DFT results

ScInSn (No. 216); PET-MAD-S 1.6 (machine-learned potential); lowest zone-center optical phonon frequency (negative if imaginary): 99.29 cm^-1
Ga<sub>5</sub>AlN<sub>6</sub> (No. 8), +1.6% equibiaxial strain in (001); GFN1-xTB (tight binding); strain-induced change in total energy: 3.462 meV atom⁻¹; average of the two in-plane principal stresses (tension taken as positive): 2.643 GPa
CuSbCl<sub>4</sub> (No. 10); PBE+D3(BJ); volume: 24.7 Å^3/atom
Ge7Si (Amm2), +2.25% shear strain between [001] and [100]; GFN1-xTB (tight binding); strain-induced change in total energy: 1.540 meV atom⁻¹; stress in shear: 0.907 GPa
InGaPSb (No. 156), +1.2% equibiaxial strain in (0001); MACE-MPA-0+D3(BJ) (machine-learned potential); strain-induced change in total energy: 2.919 meV atom⁻¹; average of the two in-plane principal stresses (tension taken as positive): 1.399 GPa
BSb, sheet; HSE06@PBE; ionization energy: 4.66 eV
PbWO<sub>5</sub> (No. 6), in the HfWO<sub>5</sub> lattice; mBJ; calculated smallest valence-to-conduction band gap at the same k-point: 2.363 eV
B<sub>2</sub>PN, freestanding sheet, -0.8% uniaxial strain along the shortest lattice vector; HSE06; calculated smallest valence-to-conduction band gap at the same k-point: 2.712 eV
FeNiO2 (P4/mmm), -0.75% biaxial strain in the (001) plane; MACE-MPA-0 (machine-learned potential); strain-induced change in total energy: 0.945 meV atom⁻¹; average of the two in-plane principal stresses (tension taken as positive): -2.016 GPa
Zr<sub>3</sub>Si<sub>4</sub>C<sub>3</sub>Ge<sub>4</sub> (No. 160); r2SCAN+rVV10; ρ<sub>calc</sub>: 4.955 g/cm³; average nearest-neighbor distance: 2.190 angstrom; lattice parameter a: 3.309 angstrom; unit-cell edge length c: 75.57 angstrom; d<sub>avg</sub> (Zr site to first-shell neighbours): 2.852 angstrom
Co<sub>2</sub>PtPdSi<sub>2</sub> (No. 115); PBE; near-Fermi-level density of states (DOS, window half-width ≈ 0.2 eV): 0.511 states/eV per atom
Ge<sub>5</sub>SnN<sub>8</sub> (No. 82); PET-OMat-S (machine-learned potential); volume: 12.3 Å^3/atom
AgCu2Co2 (R3m); PBE; magnetic moment per atom: 0.67 μB per atom
SnWO<sub>5</sub> (No. 26), under uniaxial strain of -1% in the [001] direction; r²SCAN; hole eff. mass (directional harmonic avg.): 4.584 m_0; strain-induced change in total energy: 0.205 meV atom⁻¹; uniaxial stress σ (positive in tension): -0.375 GPa
rock-salt lanthanum monotelluride (No. 225), +1.5% equibiaxial strain in (110); WC; near-Fermi-level density of states (DOS, window half-width ≈ 0.2 eV): 0.676 states/eV per atom; avg. Fermi velocity v<sub>F</sub>: 6.698 10⁵ m/s; strain-induced change in total energy: 4.525 meV atom⁻¹; average of the two in-plane principal stresses (tension taken as positive): 1.383 GPa
TaSnPt2Te8 (P2/m); LDA (remark: doubtful: it includes the strain energy of another functional's geometry); formation energy from the elements: -0.22 eV/atom